Calculations on Na3NO4 in R3c with r2SCAN meta-GGA yield a calculated smallest direct gap of 4.63 eV.